DFT results

We ran rev-vdW-DF2 on r2SCAN+rVV10 geometries on one He atom on free-standing pristine monolayer 1T-PtSe2 (remark: r2SCAN+rVV10 missed its lab check on the few such cases measured) and found that its adsorption energy at the physisorption minimum (negative for binding) is -0.013 eV. When AlMe3 adsorbed on Si(100)-(2×1), with one NH2 and one H on each dimer, and every NH2 on the same side of the row (coverage 0.85 per nm², intact) is calculated with HSE06-D3//r2SCAN+rVV10 (remark: not checked against measurements), the energy of adsorption from one-half of an isolated hexamethyldialuminum molecule is -0.89 eV. When atomic H on the Mo(110) surface (1.8 H atoms/nm², most stable site) is calculated with rev-vdW-DF2 (remark: this method missed its lab check on pure metals), the hydrogen adsorption energy E_ads referenced to gas-phase 1/2 H₂ (negative values are exothermic) is -0.71 eV. We ran r2SCAN+rVV10 on AlMe2Cl adsorbed on hydroxylated monoclinic HfO2(-111), with 2.3 terminal OH, 2.3 bridging OH and 2.3 H2O per nm² (associative (non-dissociative) adsorption at 0.76 nm⁻²) (remark: not checked against measurements; a bond of the surface opens) and found that its E_ad with ½ E([AlMe2Cl]2) as the gas-phase reference is -1.54 eV. We ran rev-vdW-DF2//r2SCAN+rVV10 on AlMe2Cl adsorbed on hydroxylated MgO(111), with 13.1 bridging OH per nm² (associative (non-dissociative) adsorption at 1.09 nm⁻²) (remark: not checked against measurements) and found that its E_ad with ½ E([AlMe2Cl]2) as the gas-phase reference is -1.21 eV. We ran RPBE on rescaled rev-vdW-DF2 geometries on atomic P on the ferromagnetic Co(0001) surface (phosphorus in the energetically favored site, area density 2.1 nm⁻²) (remark: the same calculation in rev-vdW-DF2 missed its lab check on pure metals) and found that its energy change on dissociating gaseous PH₃ into one P adatom and 3/2 H₂(g) (negative if energy is released) is -1.00 eV. We ran rev-vdW-DF2 on r2SCAN+rVV10 geometries on a single H₂S molecule on freestanding graphene with a pore formed by removing one six-carbon ring and substituting N for the 6 edge atoms (remark: r2SCAN+rVV10 missed its lab check on the few such cases measured; the molecule can also react with the sheet) and found that its adsorption energy (in its physisorption well on the way in, negative if bound) is -0.460 eV and its adsorption energy (in its physisorption well on the way out, negative if bound) is -0.400 eV. When one CO2 molecule on free-standing monolayer h-BN with a ten-atom hole (two fused rings) whose 8 rim atoms each carry one H (the relaxed defect's two sides differ, and one is called the upper) is calculated with RPBE-D3(0) on r2SCAN+rVV10 geometries (remark: r2SCAN+rVV10 missed its lab check on the few such cases measured), the adsorption energy (in its physisorption well on the upper side, negative if bound) is -0.238 eV. We ran rev-vdW-DF2 on r2SCAN+rVV10 geometries on one Ne atom on free-standing monolayer h-BN with a divacancy (remark: r2SCAN+rVV10 missed its lab check on the few such cases measured) and found that its adsorption energy at the physisorption minimum (negative for binding) is -0.035 eV and its E(in-pore minimum) − E(sheet) − E(free gas) is -0.036 eV. When O_ad on the (100) face of Pd (oxygen in the energetically favored site, area density 1.6 nm⁻²) is calculated with RPBE on rescaled rev-vdW-DF2 geometries (remark: the same calculation in rev-vdW-DF2 missed its lab check on pure metals), the adsorption energy of O relative to H₂O(g) − H₂(g) (negative = exothermic) is 1.43 eV. We ran r2SCAN+rVV10 on the reaction InCH3(g) → InCH3* (adsorption of a growth species) on clean GaP(001)-2×4 with mixed dimers (2.36 nm² surface cell) (remark: not checked against measurements; a bond of the slab itself opens) and found that its adsorption energy (negative if bound) is -1.75 eV. We ran r2SCAN+rVV10 on rescaled rev-vdW-DF2 geometries on N_ad on the (111) face of Rh (nitrogen in the energetically favored site, area density 1.8 nm⁻²) (remark: the same calculation in rev-vdW-DF2 missed its lab check on pure metals; the slab may have a lower magnetic state) and found that its energy change on dissociating gaseous NH₃ into one N adatom and 3/2 H₂(g) (negative if energy is released) is 0.42 eV. We ran r2SCAN+rVV10 on rescaled rev-vdW-DF2 geometries on B_ad on the (111) face of Cu (boron in the energetically favored site, area density 2.0 nm⁻²) (remark: the same calculation in rev-vdW-DF2 missed its lab check on pure metals) and found that its energy change on dissociating gaseous BH₃ into one B adatom and 3/2 H₂(g) (negative if energy is released) is 0.95 eV. We ran ωB97M-V//r2SCAN+rVV10 on the reaction InCH3(g) → InCH3* (adsorption of a growth species) on H-covered 2×2 GaN(0001) with adsorbed N adatoms (surface cell area 1.05 nm²) (remark: not checked against measurements; a bond of the slab itself opens) and found that its adsorption energy E_ad (more negative means stronger binding) is -1.97 eV. When AlMe3 adsorbed on Si0.5Ge0.5(100), with OH on each dimer's Si and H on its Ge, on alternate sides of the row (associative (non-dissociative) adsorption at 0.82 nm⁻²) is calculated with rev-vdW-DF2//r2SCAN+rVV10 (remark: not checked against measurements; one random arrangement of the alloy; at best metastable, as a reacted form is lower in r2SCAN+rVV10), the energy of adsorption from one-half of an isolated hexamethyldialuminum molecule is -0.80 eV. When one Xe atom on free-standing graphene with a six-atom hole (one ring) whose 6 rim atoms each carry one H is calculated with rev-vdW-DF2 on r2SCAN+rVV10 geometries (remark: r2SCAN+rVV10 missed its lab check on the few such cases measured), the adsorption energy at the physisorption minimum (negative for binding) is -0.179 eV. When atomic N on the Si-terminated tetragonal MoSi2(112) surface (nitrogen in the energetically favored site, area density 1.2 nm⁻²) is calculated with rev-vdW-DF2 (remark: this method missed its lab check on pure metals), the energy change on dissociating gaseous NH₃ into one N adatom and 3/2 H₂(g) (negative if energy is released) is -0.10 eV. We ran RPBE-D3//r2SCAN+rVV10 on AlCl3 adsorbed on fluorinated α-Al2O3(0001), with 5.1 terminal F and 5.1 bridging F per nm² (coverage 0.73 per nm², intact) (remark: not checked against measurements) and found that its binding energy relative to ½ Al₂Cl₆ (negative = more stable than ½ Al₂Cl₆) is -0.64 eV. We ran RPBE on rescaled rev-vdW-DF2 geometries on C(ads) on the (Al,Sc)-terminated (111) face of Al₃Sc (carbon in the energetically favored site, area density 1.1 nm⁻²) (remark: the same calculation in rev-vdW-DF2 missed its lab check on pure metals) and found that its C adsorption energy relative to gas-phase CH₄ − 2 H₂ (negative = exothermic) is 2.24 eV. We ran r2SCAN+rVV10 on the reaction InCH3(g) → InCH3* (adsorption of a growth species) on clean 2×1 Si(001) with all top-layer sites occupied by arsenic (surface cell area 2.36 nm²) (remark: not checked against measurements) and found that its adsorption energy E_ad (more negative means stronger binding) is -1.22 eV. When AlMe3 adsorbed on a free monolayer of MoS2, with one top S in 16 missing (associative (non-dissociative) adsorption at 0.72 nm⁻²) is calculated with RPBE-D3//r2SCAN+rVV10 (remark: not checked against measurements), the energy of adsorption from one-half of an isolated hexamethyldialuminum molecule is -0.29 eV. We ran HSE06-D3(BJ) on r2SCAN+rVV10 geometries on atomic argon (one atom) on freestanding 1L 1H-MoS₂ with one vacancy in the top S sublayer (remark: r2SCAN+rVV10 missed its lab check on the few such cases measured) and found that its adsorption energy (in its physisorption well on the upper side, negative if bound) is -0.192 eV. When AlMe2Cl adsorbed on fluorinated hexagonal La2O3(0001), with 15.0 F per nm² (associative (non-dissociative) adsorption at 0.83 nm⁻²) is calculated with HSE06-D3//r2SCAN+rVV10 (remark: not checked against measurements; one of several forms of this termination; the surface is metastable, as it has a lower form), the E_ad with ½ E([AlMe2Cl]2) as the gas-phase reference is -1.14 eV. When P_ad on the (0001) face of Ru (phosphorus in the energetically favored site, area density 1.7 nm⁻²) is calculated with BEEF-vdW on rescaled rev-vdW-DF2 geometries (remark: the same calculation in rev-vdW-DF2 missed its lab check on pure metals), the energy change on dissociating gaseous PH₃ into one P adatom and 3/2 H₂(g) (negative if energy is released) is -2.05 eV.